crystal; space group; case; functional; remark; result
clean (10-10) surface of AlN; -; "Si atom (in H7NSi3; bonded to 3 H and N) of reacted trisilylamine (split into H7NSi3 (on N) and 2 × H (on Al)), adsorbate coverage of 1.08 per nm²"; r2SCAN+rVV10; other products may be lower; "r(Si-H) 1.48 angstrom; r(Si-N) 1.76 angstrom; height along the surface normal, measured from the adsorbate-free slab's topmost heavy atom 4.1 angstrom"
amorphous Al2O3 with 7.2 OH per nm²; -; "C atom (in C2H5Zn; bonded to 3 H and C) of the adsorbed product of the step O-H* + ZnEt2 → O-ZnEt* + C2H6, coverage 0.90 per nm²"; r2SCAN on r2SCAN+rVV10 geometries; "one small patch, and a learned potential made the glass; the surface is metastable, as it has a lower form; the product may have lower forms"; "atoms-in-molecules (AIM) charge on C in the ground state 0.03 e; Q_Bader of C (final state, incl. core-hole charge) -1.10 e; change in adsorbate Bader electron population from the ground state to the core-hole state (overestimates electron transfer) 0.11"
aqueous-phase rupture of the Ge–Si linkage in GeH(OH)2-SiH3, a cluster mimicking SiGe, by OH⁻ in the presence of N(CH3)4⁺; -; extra explicit H2O: 3, etchant: 1 mol/L, preassociated, mechanism: associative; ωB97M-V/SMD//B3LYP-D4; "this method missed its lab check; ωB97M-V's barriers for Ge and SiGe are far above those from measured etch rates"; "Gibbs energy of activation at 25 °C taken as the largest increase from the reactants or any preceding minimum 71.9 kJ/mol; log10 of the per-bond transition state theory rate in s⁻¹ at 25 °C with 1 M preformed etchant complex 0.2"
amorphous HfO2 with 6.7 OH groups/nm²; -; "surface O atom (bonded to H and Hf, and to Si of the adsorbate; 0.1 Å below the adsorbate-free surface's top heavy atom; one of 2 alike) beside intact adsorbed SiBr4, adsorbate coverage of 0.84 per nm²"; PBEsol ΔSCF on r2SCAN+rVV10 geometries; "its lab check passed, but had no case like this; one small patch, and a learned potential made the glass; at best metastable, as a reacted form is lower"; "O 1s BE (vs. E_vac of the adsorbate-free surface, one-point calibration to experiment) 536.95 eV; O 1s CLS relative to the substrate component 2.44 eV"
a-In–Ga–Zn–O with cation ratio In:Ga:Zn = 1:4:1; -; "O atom (bonded to 1 In and 3 Ga; to 1 In and 2 Ga without the defect; 2.90 Å from the defect) at an O vacancy holding one H (charge -1; as H on metal; the missing O was bonded to 2 Ga; nearest metals Ga at 1.9 Å, Ga at 2.3 Å, Zn at 2.6 Å, Ga at 2.9 Å and Zn at 3.0 Å)"; r2SCAN; "such values missed their lab check; a learned potential made the glass; metals trap two of the electrons, and in HSE06 such forms are almost never as stable as charge +1"; "C_Q (e²qQ/h) of ¹⁷O -2.25 MHz; electric field gradient asymmetry parameter 0.72"
amorphous In-Zn oxide (In:Zn = 1:1); -; "H atom (neighbours Zn at 1.70 Å (which has 4 O), Zn at 1.83 Å (4 O); nearest O at 2.60 and 2.76 Å) at interstitial H (charge -1; as H on metal; nearest metals Zn at 1.7 Å, Zn at 1.8 Å, Zn at 2.8 Å, Zn at 3.1 Å and In at 3.5 Å)"; LAK on r2SCAN geometries; "such values missed their lab check, which had only other elements; a learned potential made the glass; usually not the lowest form at this charge"; "C_Q (e²qQ/h) of ²H 0.036 MHz; electric field gradient asymmetry parameter 0.88"
a-Si:H (10% H, H12Si108 cell); -; reaction Si-Si + H2S → Si-SH + H-Si of one molecule with one Si-Si bond, representative site, bond length 2.41 Å, first shell of attacked Si: 4 Si, first shell of leaving Si: 4 Si at 90°, 107°, 118° to the bond; PBE0-D3(BJ) on r2SCAN+rVV10 geometries; "not checked against measurements; a learned potential made the glass; some cells of the glass have a lower form"; encounter complex energy relative to the infinitely separated molecule and glass 0.04 eV
V_Ga close to the coherent In0.5Ga0.5As/InP(001) heterointerface, In0.5Ga0.5As strained to InP; -; depth 2.3 Å in In0.5Ga0.5As from interface 1, 4 As nearest neighbours; TASK; "one site in one model; a metastable level in HSE06; the defect moves or rebonds away from this site; not converged with the cell's size; the same calculation in HSE06 missed its lab check"; "thermodynamic charge transition level ε(+1/0) referenced to the In0.5Ga0.5As valence band maximum 0.55 eV; thermodynamic charge transition level ε(0/-1) referenced to the In0.5Ga0.5As valence band maximum 0.75 eV"
amorphous Ga-Zn oxide (Ga:Zn = 1:2); -; "Zn atom (bonded to 4 O; 3.51 Å from the defect) at an O vacancy holding one H (charge +1; as H on metal; the missing O was bonded to 1 Ga and 3 Zn; nearest metals Zn at 1.8 Å, Zn at 1.9 Å, Zn at 2.8 Å, Ga at 3.0 Å and Zn at 3.2 Å)"; r2SCAN; "not checked against measurements; a learned potential made the glass; includes a lasting rearrangement of the glass; without the cell's charged background, about 0.2 eV higher per unit of positive charge; with the core hole its sign may differ"; "Zn 1s binding energy shift without final-state effects, relative to the Zn average in the defect-free film -0.06 eV; initial-state ΔBE(Zn 1s) vs. the same atom without the defect -0.09 eV"
hexagonal lanthana; -; complex of a substitutional Y impurity at the La site and a substitutional Y impurity at the La site, charge -1, spin 1/2, about C1 symmetry, nucleus: La with 7 O at 2.34 to 2.93 Å, 3.79 Å from the atom with the most spin; PBEsol on HSE06 geometries; "the defect's images may have set the spin's place; the isotropic part lacks core polarization"; "¹³⁹La Fermi contact hyperfine coupling 6.55 MHz; axial component T of the ¹³⁹La A-tensor (A∥ = a_iso + 2T) 5.04 MHz"
HfZrO4; Pc; N on O's site next to Y on Zr's site, polar orthorhombic phase, Hf and Zr in alternate (001) planes, charge +3, spin 1/2, on the O site with 1 Hf and 2 Zr at a mean 2.11 Å, about C1 symmetry, nucleus: Y with 7 O at 2.09 to 2.77 Å and 1 N at 2.35 Å, part of the defect, 2.35 Å from the atom with the most spin; r2SCAN on HSE06 geometries; -; ∫(ρ↑ − ρ↓) dV over the atom's Voronoi cell 0.020 electrons
amorphous In-Ga oxide (In:Ga = 1:5); -; "O atom (of a hydroxyl; neighbours Ga at 1.89 Å (which has 4 O), Ga at 2.03 Å (6 O); H at 0.974 Å; 0.97 Å from the defect) at interstitial H (charge +1; as a hydroxyl; nearest metals Ga at 2.3 Å, Ga at 2.5 Å, Ga at 2.5 Å, Ga at 2.7 Å and Ga at 3.2 Å)"; r2SCAN; "not checked against measurements; a learned potential made the glass; without the cell's charged background, about 0.2 eV higher per unit of positive charge; with the core hole its sign may differ"; "O 1s binding energy shift without final-state effects, relative to the O average in the defect-free film 0.83 eV; initial-state ΔBE(O 1s) vs. the same atom without the defect 1.31 eV"